DFT results

Formula	Symmetry	System	Method	Remark	Result	experimental value
cubic lithium tungstate	Fd-3m	-	DFT (r2SCAN)	-	formation energy from the elements -2.42 eV/atom	Li2WO4 (trigonal, R-3): formation enthalpy -2.375 eV/atom
rhombohedral CoMnO3	R3	-	rVV10+U	doubtful: the result may owe much to the strain of another method's geometry	highest spin moment of any atom 3.335 Bohr magnetons	-
Ga4Al3PAs6	R3m	+1.5% uniaxial strain along [0001]	DFT (r2SCAN)	-	lowest zone-center optical phonon frequency (negative if imaginary) 38.78 cm⁻¹	-
trigonal CsLiTeCl6	P312	at 2 GPa	hybrid DFT (HSE06)	-	calculated band gap E_g 3.81 eV	-
triclinic Ra3Sr3Te2O4	P-1	-	DFT (r2SCAN)	-	mass per unit volume 5.637 g/cc; mean nearest-neighbor separation 2.587 Å; cell parameter a 6.531 Å; b-axis length 7.165 Å; unit-cell edge length c 8.351 Å; ⟨d_NN⟩ (Te site, 6-fold coordination) 3.621 Å	-
MnIr3	Pm-3m	-	DFT (r2SCAN)	without LO-TO splitting	maximum zone-center phonon frequency (no LO-TO splitting) 201 cm⁻¹	-
Na2CaHfTe4	P2/m	-	DFT (r2SCAN)	doubtful	electron effective mass m* 0.42 m_0	-
rhombohedral ZnPbO3	R-3	-	QSGW	-	calculated direct band gap 2.222 eV	-
tetragonal Rb2GaAlO4	I-4	-	PET-MAD-S 1.6 (machine-learned potential)	-	lowest zone-center optical phonon frequency (negative if imaginary) 58.11 cm⁻¹	-
orthorhombic Cd3ZnSe4	Amm2	-	DFT (PBEsol)	without LO-TO splitting	maximum zone-center phonon frequency (no LO-TO splitting) 195 cm⁻¹	-
rhombohedral AlBAs2	R3m	-1% uniaxial strain along [1-100]	CAM-B3LYP	-	calculated direct band gap 4.498 eV; strain energy 1.427 meV/atom; tension-positive uniaxial stress -1.741 GPa	-
Li2BeSnSe4	I-4	-	PET-OMAD-S (machine-learned potential)	-	formation energy from the elements -0.81 eV/atom	-
monoclinic Zr2Te4SeS	Pm	-	SCAN+rVV10	doubtful: the cells may differ in a second way, such as a distortion that only some of them made, so their differences needn't come from the stated change	mean atomic volume 26.9 Å3/atom	-
MgCd3Se2Te2	Cmm2	-	DFT (r2SCAN)	-	electron effective mass m* 0.13 m_0	-
orthorhombic Y2SSe2	Immm	on the lattice of Sc2SSe2	HSE12	-	calculated band gap E_g 1.37 eV	-
orthorhombic TaV2W2Mo	Amm2	-	r²SCAN+SOC	-	formation energy from the elements -0.07 eV/atom	-
cubic TiRh4Pt	F-43m	-	DFT (r2SCAN)	-	density of states N(E) averaged over approximately E_F ± 0.2 eV 1.446 states/eV per atom	-
hcp Al	P63/mmc	-	DFT (PBEsol)	-	cell parameter a 2.841 Å; unit-cell edge length c 4.667 Å; mass per unit volume 2.747 g/cc; mean nearest-neighbor separation 2.841 Å; mean interatomic distance between aluminum and its 12 nearest neighbouring atoms 2.847 Å	Al (phase not stated): density 2.7 g/cm³ (4.2 K, 99.7% purity)
monoclinic Cs2I2S5O	Cm	-	hybrid DFT (HSE06)	-	formation energy from the elements -0.15 eV/atom	-
rhombohedral In3Al2N2As3	R3m	-	DFT (LDA)	-	density of states N(E) averaged over approximately E_F ± 0.2 eV 0.148 states/eV per atom	-
triclinic NaVOBr3Cl	P1	-	rVV10	-	calculated band gap E_g 0.61 eV	-
MgBe3H4F4	C2	-	r²SCAN+D3(BJ)-ATM	doubtful: it includes the strain energy of another functional's geometry	formation energy from the elements -1.76 eV/atom	-
cubic indium phosphate	F-43m	-	DFT (r2SCAN)	-	electron effective mass m* 0.52 m_0	-
orthorhombic Ca2NiPtGa	Imm2	at 4.5 GPa	DFT (r2SCAN)	-	mean atomic volume 19.1 Å3/atom	-
orthorhombic ScZnGaGe	Pmmm	-	DFT (PBEsol)	-	formation energy from the elements -0.49 eV/atom	-
tetragonal Mg4PtCu	I422	-	hybrid DFT (HSE06)	doubtful: it includes the strain energy of another functional's geometry	formation energy from the elements -0.46 eV/atom	-
ε-Au3In	-	-1.5% biaxial strain in the (001) plane	MACE-MPA-0 (machine-learned potential)	-	lowest zone-center optical phonon frequency (negative if imaginary) 32.54 cm⁻¹	-
triclinic Rb2LuGaBr3Cl3	P1	-	DFT (PBEsol)	-	highest phonon frequency at q = 0 for the cell used in the calculation 252.0 cm⁻¹	-
monoclinic CsAgC2	C2/m	-	DFT (r2SCAN)	-	cell parameter a 6.783 Å; b-axis length 6.783 Å; unit-cell edge length c 5.291 Å; mass per unit volume 3.612 g/cc; mean nearest-neighbor separation 1.988 Å; mean interatomic distance between cesium and its 8 nearest neighbouring atoms 3.448 Å	-
Ta2Ge	I4/mcm	-	DFT (PBEsol)	-	mean atomic volume 16.5 Å3/atom	-
tetragonal Ba2SrCa7Cd2	I4mm	-	DFT (PBEsol)	without LO-TO splitting	maximum zone-center phonon frequency (no LO-TO splitting) 168 cm⁻¹	-
trigonal MgCd2S3	P3m1	-	DFT (PBEsol)	-	mean atomic volume 24.0 Å3/atom	-